Computed values

Compound & Space group & System & Functional & Remark & Calculated band gap [eV] \\
\hline
Zn$_2$Cd$_3$SeTe$_4$(010) & Imm2, orthorhombic & 8.8 Å film & HISS & - & 2.39 \\
Al$_6$NbTi & P4/mmm, tetragonal & - & LDA & - & 0.00 \\
InSc$_3$Mg(001) & Cmcm, orthorhombic & 7.0 Å film & r2SCAN & - & 0.00 \\
InCr$_2$Cl$_6$ & P-31m, trigonal & - & HSE06 & - & 0.00 \\
Cu$_8$AuNi$_2$(001) & C2/m, monoclinic & 16.5 Å film & HSE06 & - & 0.00 \\
MoZnInF6 & P312 & (11-20) surface, 11.0 Å film & HSE06 & - & 3.00 \\
RuHf$_2$ & P4/mmm, tetragonal & - & r2SCAN+rVV10 & - & 0.00 \\
Be$_4$SO$_3$ & Imma, orthorhombic & - & HSE06 & - & 5.53 \\
TiWSi$_2$C$_4$(11-20) & P3m1, trigonal & 4.7 Å film & HSE12s & - & 0.00 \\
Sc$_6$Se$_5$S(010) & C2/m, monoclinic & 5.7 Å film & LDA & - & 0.00 \\
Tl2HfCl4Br2 & C2/m & - & rMS-RPBEl & doubtful: it relaxed to a cell whose proportions differ from the given one's by over 8% & 3.87 \\
Co$_5$Mn & P4/mmm, tetragonal & - & HSE03 & - & 0.00 \\
Zr$_3$YC$_2$S$_2$(11-20) & P3m1, trigonal & 6.9 Å film & PBEsol & - & 0.00 \\
Zn$_3$S$_2$Se(11-20) & P3m1, trigonal & 3.9 Å film & r2SCAN & - & 3.21 \\
SnTa$_8$(110) & I4/mmm, tetragonal & 20.8 Å film & LDA & - & 0.00 \\
Sc$_2$MgBr$_6$ & C2/m, monoclinic & sheet, 2 layers & r2SCAN+D3(BJ) & - & 0.00 \\